formula, symmetry, case, theory, result
TmCuAl, P-62m, -, DFT (r2SCAN), volume per atom 18.2 A^3/atom
SrWO4, I41/amd, -, hybrid DFT (HSE06), computed band-gap energy 6.15 eV
Co2PtO5, C2/c, -, r2SCAN+U, highest magnetic moment on any atom 2.82 Bohr magnetons; saturation magnetic polarisation Js 0.00 T; energy by which FM order is favored over the best competing order -105 meV per magnetic atom
CaMnO2, C2/c, -, r2SCAN+U, crystal density 4.28 g/cm³; signed distance to the hull of all other phases (positive above) 22 meV atom⁻¹
Li2H2SeS, Pmc21, -, DFT (r2SCAN), volume per atom 17.1 A^3/atom
Mg2AlTaN4, P2/m, -, hybrid DFT (HSE06), E_f -1.17 eV/atom
Fe3CrO6, Pc, -, r2SCAN+U, crystal density 5.22 g/cm³; signed distance to the hull of all other phases (positive above) 6 meV atom⁻¹
Ta2Be2B2H, P-6m2, -, DFT (r2SCAN), crystal density 10.89 g/cm³; signed distance to the hull of all other phases (positive above) 159 meV atom⁻¹; energy of cohesion 5.93 eV/atom; D(EF) 0.17 per eV per atom
Sc6UO12, R-3, -, DFT (r2SCAN), computed band-gap energy 2.31 eV
ZrTaN3, Pnma, -, hybrid DFT (HSE06), computed direct band gap 2.08 eV
K2HgTe, Fm-3m, -, DFT (r2SCAN), crystal density 4.73 g/cm³; signed distance to the hull of all other phases (positive above) 6 meV atom⁻¹; energy of cohesion 2.02 eV/atom
Eu3PI3, Cc, -, "r2SCAN+U, with Eu²⁺ and U = 5 eV", lowest empty 4f level in r2SCAN+U 9.2 eV; energy position of the topmost occupied 4f state from r²SCAN+U -1.2 eV
CsLiMg2Bi2, C2/m, -, HSEsol, net magnetization 0.00 μ_B/atom
CsVO2, I-42d, -, r2SCAN+U, E_f -2.13 eV/atom
NbBr3Cl, Cc, no spin, r2SCAN+D4, volume per atom 28.0 A^3/atom
CaHBO3, P2_1, -, DFT (r2SCAN), crystal density 2.58 g/cm³; signed distance to the hull of all other phases (positive above) 8 meV atom⁻¹; energy of cohesion 5.76 eV/atom
BaPb2I6, P-62m, -, vdW-DF-cx, volume per atom 37.1 A^3/atom
zinc(II) chloride, Pnnm, -, hybrid DFT (HSE06), computed band-gap energy 4.72 eV
Pb2Ni2F15, P1, -, DFT (r2SCAN), E_f -1.82 eV/atom
Li4Nb2O5, Pmm2, -, DFT (r2SCAN), net magnetization 0.00 μ_B/atom
Ti5Mn7H3, P3, "double counting: fixed, kelvin: 600", "PBEsol+DMFT at 600 K with a fixed double counting, paramagnetic", "DMFT bandgap Eg in the PM phase 0.0 eV; DMFT quasiparticle mass enhancement m*/mb 2.5; DMFT electronic specific heat coefficient per formula unit 151.1 mJ/(mol K²); DMFT long-time local moment along one axis in the paramagnetic state, maximum over sites 1.6 Bohr magnetons; maximum instantaneous local moment along a single axis (DMFT) 2.58 Bohr magnetons"
SbBrF2, C2, -, r2SCAN+D4, crystal density 4.50 g/cm³
LiMn2FeO4, Pmn2_1, -, DFT (r2SCAN), E_f -1.93 eV/atom
TlFeF4, Ama2, -, DFT (PBE), volume per atom 25.6 A^3/atom
Ti2TcAl, P4/mmm, -, DFT (r2SCAN), E_f -0.58 eV/atom
ZnSi4P4Br2, P-3m1, -, r2SCAN+rVV10, crystal density 3.21 g/cm³; signed distance to the hull of all other phases (positive above) 38 meV atom⁻¹; energy of cohesion 3.84 eV/atom
KTeF7, Cmcm, -, hybrid DFT (HSE06), computed direct band gap 5.52 eV
gadolinium monotelluride, P-6m2, -, DFT (r2SCAN), elastic shear modulus 36 GPa; Young modulus 91 GPa
Li5CuO4, C2/m, -, DFT (r2SCAN), E_f -1.72 eV/atom
MoSiAs, P4/nmm, -, DFT (r2SCAN), E_f -0.25 eV/atom
Pb2(C2O4)F2, C2/m, -, r2SCAN+rVV10, volume per atom 14.4 A^3/atom
CaBe4SiAs2, R-3m, -, r2SCAN+rVV10, computed direct band gap 0.82 eV